Computed values

When Sc2TeS (space group P63/mmc) is calculated with HSE06 hybrid DFT, the lowest ω_opt(Γ) (< 0 if imaginary) is 83.13 cm-1.
We ran PET-OMat-S (machine-learned potential) on CaGe2O5 (space group P-1) (+1% biaxial strain in the (100) plane) and found that its lowest ω_opt(Γ) (< 0 if imaginary) is 87.32 cm-1.
When Cd4S2SeTe (space group Cm) is calculated with DFT (PBEsol), the lowest ω_opt(Γ) (< 0 if imaginary) is 29.21 cm-1.
We ran PET-OMAD-S (machine-learned potential) on TiIr2Zn (space group P4/mmm) and found that its lowest ω_opt(Γ) (< 0 if imaginary) is 115.8 cm-1.
When ordered Ba0.8Ca0.2Te (space group I4/mmm) ((110) in-plane biaxial strain of +0.8%) is calculated with PET-OMat-S (machine-learned potential), the lowest ω_opt(Γ) (< 0 if imaginary) is 22.28 cm-1.
We ran DFT (PBEsol) on NaLiBe2P2 (space group P-3m1) and found that its lowest ω_opt(Γ) (< 0 if imaginary) is 115.6 cm-1, its average high-frequency dielectric constant is 8.783 and its static refractive index n(0) averaged over directions is 2.964.
When Ga5Al3Sb4As4 (space group Amm2) (-3% uniaxial strain along [100]) is calculated with PET-OMat-S (machine-learned potential), the lowest ω_opt(Γ) (< 0 if imaginary) is 48.53 cm-1.
We ran r2SCAN+rVV10 on WF5 (space group C2/c) (-1.2% biaxial strain in the (001) plane) and found that its lowest ω_opt(Γ) (< 0 if imaginary) is 66.58 cm-1.
When Nb2W3Co4 (space group P-3m1) is calculated with r2SCAN meta-GGA, the lowest ω_opt(Γ) (< 0 if imaginary) is 96.40 cm-1.
When Ga4PAsSb2 (space group Pmm2) is calculated with r2SCAN meta-GGA, the lowest ω_opt(Γ) (< 0 if imaginary) is 59.35 cm-1.
When Sr5CaO6 (space group C2/m) is calculated with DFT (PBEsol), the lowest ω_opt(Γ) (< 0 if imaginary) is 110.5 cm-1, the average high-frequency dielectric constant is 3.873 and the static refractive index n(0) averaged over directions is 1.968.
When Cs3RbAs4H4 (space group P1) (at 1 GPa) is calculated with MACE-MPA-0+D3(BJ) (machine-learned potential), the lowest ω_opt(Γ) (< 0 if imaginary) is 42.67 cm-1.
We ran r2SCAN meta-GGA on In3GaAlN5 (space group R3m) ((10-10) in-plane biaxial strain of -1.5%) and found that its lowest ω_opt(Γ) (< 0 if imaginary) is 55.39 cm-1.
We ran PET-OMat-S+D3(BJ) (machine-learned potential) on YAgTe2 (space group P2/m) and found that its lowest ω_opt(Γ) (< 0 if imaginary) is 30.72 cm-1.
We ran DFT (PBEsol) on In5P4Sb (space group R3m) and found that its lowest ω_opt(Γ) (< 0 if imaginary) is 28.18 cm-1.
We ran DFT (PBEsol) on La2ZrN3 (space group P-3m1) and found that its lowest ω_opt(Γ) (< 0 if imaginary) is 94.27 cm-1, its phonon-limited basal-plane resistivity at room temperature is 21.77 μΩ cm, its e-ph resistivity at room temperature (I ∥ c) is 25.35 μΩ cm, its EPC constant λ is 0.457 and its conduction-electron mean free path at room temperature is 7.457 nm.
When CsRb2As (space group Fm-3m) is calculated with SG4, the lowest ω_opt(Γ) (< 0 if imaginary) is 47.80 cm-1 and the extraordinary minus ordinary refractive index is 0.000.
We ran PET-OMat-S (machine-learned potential) on Ag4SiGeTe6 (space group Cm) and found that its lowest ω_opt(Γ) (< 0 if imaginary) is 24.86 cm-1.
We ran r2SCAN meta-GGA on chalcopyrite AgGaS2 and found that its lowest ω_opt(Γ) (< 0 if imaginary) is 34.43 cm-1, its average high-frequency dielectric constant is 6.242 and its static refractive index n(0) averaged over directions is 2.498. Experimentally, AgGaS2 (I-42d) has an electronic permittivity of 5.7 (chalcopyrite) and a refractive index of 2.4 (chalcopyrite).
When BaSn2O3 (space group C2/c) ([001]–[010] shear strain: +0.75%) is calculated with r2SCAN meta-GGA, the lowest ω_opt(Γ) (< 0 if imaginary) is 33.90 cm-1, the average high-frequency dielectric constant is 5.400 and the static refractive index n(0) averaged over directions is 2.324.
We ran r2SCAN meta-GGA on La3SnO (space group Pm-3m) (under biaxial strain of +1.6% in the (001) plane, other dimensions fixed) and found that its lowest ω_opt(Γ) (< 0 if imaginary) is 88.10 cm-1.
We ran PET-OMat-S (machine-learned potential) on TiHf2Ga (space group P4/mmm) and found that its lowest ω_opt(Γ) (< 0 if imaginary) is 125.6 cm-1.
When Sr2ZnS2F2 (space group P-4m2) is calculated with r2SCAN meta-GGA, the lowest ω_opt(Γ) (< 0 if imaginary) is 89.57 cm-1.
We ran DFT (PBEsol) on Ca2SiGeO6 (space group Fm-3m) and found that its lowest ω_opt(Γ) (< 0 if imaginary) is -191.6 cm-1, its average high-frequency dielectric constant is 4.061, its static refractive index n(0) averaged over directions is 2.015 and its extraordinary minus ordinary refractive index is 0.000.